Computed values

With LAK on r2SCAN geometries, we obtain for a Ga atom (neighbours O at 1.78, 1.85 and 1.87 Å; nearest metal Zn at 2.81 Å; 1.7 Å from the defect) with the most spin in its sphere at an O vacancy (charge +1; the missing O was bonded to 2 In, 1 Ga and 1 Zn; nearest metals Ga at 1.7 Å, In at 2.4 Å, Zn at 2.6 Å, In at 2.8 Å and Zn at 3.2 Å) in InGaZnO4 in the amorphous phase (remark: a learned potential made the glass; this form is never the stable one in HSE06) a N_s↑ − N_s↓ in the atom's PAW sphere of 0.086 electrons, an atomic p spin population (PAW sphere) of 0.094 electrons and a local d spin magnetization in the PAW sphere of 0.007 electrons.